Computed values

SiF2CH3 adsorbed on Si-terminated C49-TiSi2(021) (axes a < c < b) by rev-vdW-DF2 => minimum Si(ads)-Si(surf) bond distance 2.34 Å, internal C-H bond length of the adsorbate 1.10 Å, internal C-Si bond length of the adsorbate 1.85 Å, maximum Si–F bond distance in the adsorbate 1.63 Å
amorphous In-Ga mixed oxide with a molar In-to-Ga ratio of 2:1, O atom (bonded to 2 In and 1 Ga; 2.86 Å from the defect) at interstitial H (charge -1; as H on metal; nearest metals Ga at 1.8 Å, In at 1.8 Å, In at 2.9 Å, Ga at 3.0 Å and Ga at 3.3 Å) by r2SCAN meta-GGA (remark: not checked against measurements; a learned potential made the glass; usually not the lowest form at this charge; without the cell's charged background, about 0.2 eV higher per unit of positive charge; with the core hole its sign may differ) => initial-state chemical shift of the O 1s binding energy from its mean in the defect-free film -0.78 eV, O 1s binding energy shift in the initial-state approximation, relative to the same atom without the defect 0.07 eV
clean Si(001)-2×1, strained by −1.5% in its plane, reaction In (second layer) + Si (top layer) → In (top layer) + Si (second layer) (direct exchange between the top two layers; the two bonded atoms swap places directly, with no adatom or vacancy to help), 2.29 nm² cell by HSE06-D3(BJ)//r²SCAN+rVV10 (remark: not checked against measurements; its electronic state is in doubt; the surface rearranged as it relaxed) => ΔrE -0.69 eV
underdense amorphous InGaZnO4 of density 4.75 g/cm³, H atom (of a hydroxyl; nearest O at 0.972 and 2.28 Å; its O has Ga at 1.90 Å (which has 4 O), Zn at 2.07 Å (5 O), In at 2.52 Å (5 O)) at interstitial H (charge -1; as a hydroxyl; nearest metals Ga at 2.5 Å, Zn at 2.5 Å, Ga at 2.9 Å, Zn at 2.9 Å and Zn at 3.2 Å) by LAK on r²SCAN geometries (remark: such values missed their lab check, which had only other elements; a learned potential made the glass; metals trap two of the electrons, and in HSE06 such forms are almost never as stable as charge +1; includes a lasting rearrangement of the glass) => ²H NMR quadrupolar coupling parameter C_Q 0.279 MHz, electric-field-gradient (EFG) asymmetry η 0.05